According to DFT (r2SCAN), MnCo2Se4 [C2/m] has a mass per unit volume of 6.405 g/cm3, a ⟨d_NN⟩ of 2.428 Å, a length of lattice vector a of 12.80 Å, a lattice parameter b of 3.612 Å, a unit-cell parameter c of 6.248 Å and a lattice parameter β (conventional cell) of 118.7 °.
According to DFT (r2SCAN), CV2W [Cmcm] has a mass per unit volume of 10.93 g/cm3, a ⟨d_NN⟩ of 2.209 Å, a length of lattice vector a of 3.024 Å, a lattice parameter b of 8.665 Å, a unit-cell parameter c of 6.903 Å and an avg. NN distance at the W site (15 neighbors) of 2.720 Å.
At the DFT (PBEsol) level, BCd2F2KO3 [R32] shows a mass per unit volume of 3.378 g/cm3, a ⟨d_NN⟩ of 1.882 Å, a length of lattice vector a of 5.168 Å and an avg. NN distance at the Cd site (4 neighbors) of 2.142 Å.
In the lab, BrSbSe (Pnma) shows a density of 5.57 g/cm³ (298 K, X-ray). At the r2SCAN+D3(BJ) level, BrSbSe [P3m1] (P3m1 atomic arrangement with 38% mixed pairs) shows a mass per unit volume of 5.175 g/cm3, a ⟨d_NN⟩ of 2.850 Å, a length of lattice vector a of 4.018 Å and a unit-cell parameter c of 25.76 Å.
At the DFT (r2SCAN) level, Al2GeP4Sn [Amm2] (Amm2 atomic arrangement with 0% mixed pairs) shows a mass per unit volume of 3.623 g/cm3, a ⟨d_NN⟩ of 2.387 Å, a length of lattice vector a of 3.883 Å, a lattice parameter b of 9.083 Å and a unit-cell parameter c of 9.594 Å.
According to DFT (r2SCAN), BaPb2 [P-3m1] has a mass per unit volume of 8.035 g/cm3, a ⟨d_NN⟩ of 3.250 Å, a length of lattice vector a of 4.929 Å, a unit-cell parameter c of 5.418 Å and an avg. NN distance at the Pb site (3 neighbors) of 3.112 Å.
According to DFT (r2SCAN), Cu2SnSiP4 [Fmm2] has a mass per unit volume of 4.286 g/cm3 and a ⟨d_NN⟩ of 2.294 Å.
At the hybrid DFT (HSE06) level, GeMg6O8 [Fm-3m] (biaxial ε_∥ = +0.8%, (001) plane) shows a mass per unit volume of 3.871 g/cm3, a ⟨d_NN⟩ of 2.002 Å, a d_min(Mg–first shell) of 2.083 Å, a longest center-to-vertex distance in the Mg coordination polyhedron of 2.121 Å and a relative change in the (001) interplanar spacing of -0.537 %.
At the DFT (r2SCAN) level, In6O [R-3m] shows a mass per unit volume of 5.465 g/cm3, a ⟨d_NN⟩ of 2.375 Å, a length of lattice vector a of 8.336 Å, a unit-cell parameter c of 21.35 Å and a mean distance between the In site and its first-shell neighbors of 2.848 Å.
At the DFT (r2SCAN) level, Mo4N3 [C2/m] shows a mass per unit volume of 9.310 g/cm3, a ⟨d_NN⟩ of 2.132 Å, a length of lattice vector a of 10.15 Å, a lattice parameter b of 2.913 Å, a unit-cell parameter c of 5.257 Å and a lattice parameter β (conventional cell) of 102.2 °.
At the DFT (r2SCAN) level, AuCu21Ir2 [P2/m] shows a mass per unit volume of 11.02 g/cm3, a ⟨d_NN⟩ of 2.513 Å, a length of lattice vector a of 4.419 Å, a lattice parameter b of 10.32 Å, a unit-cell parameter c of 6.335 Å and a lattice parameter β (conventional cell) of 92.19 °.
According to DFT (r2SCAN), As6Ga7Sb [R3m] has a mass per unit volume of 5.317 g/cm3, a ⟨d_NN⟩ of 2.464 Å, a length of lattice vector a of 4.058 Å, a unit-cell parameter c of 69.60 Å and an avg. NN distance at the As site (4 neighbors) of 2.470 Å.
At the HSE06+D3 level, Al2GaS3 [C2/m] shows a mass per unit volume of 2.695 g/cm3, a ⟨d_NN⟩ of 2.301 Å, a length of lattice vector a of 16.57 Å, a lattice parameter b of 3.564 Å, a unit-cell parameter c of 9.533 Å and a lattice parameter β (conventional cell) of 105.6 °.
At the DFT (r2SCAN) level, P5Ti4 [I4/m] shows a mass per unit volume of 3.815 g/cm3, a ⟨d_NN⟩ of 2.461 Å, a length of lattice vector a of 7.797 Å, a unit-cell parameter c of 4.959 Å and a mean distance between the P site and its first-shell neighbors of 2.481 Å.
According to r2SCAN+D3(BJ), NbPtS2TeSe [P1] (P1 order with 60% unlike pairs) has a mass per unit volume of 7.082 g/cm3, a ⟨d_NN⟩ of 2.456 Å, a length of lattice vector a of 6.941 Å, a lattice parameter b of 6.966 Å and a unit-cell parameter c of 7.118 Å.
According to DFT (PBEsol), Bi2CuO6Pb [R3] has a mass per unit volume of 9.406 g/cm3, a ⟨d_NN⟩ of 2.125 Å, a length of lattice vector a of 5.773 Å, a unit-cell parameter c of 28.80 Å and an avg. NN distance at the Cu site (6 neighbors) of 2.051 Å.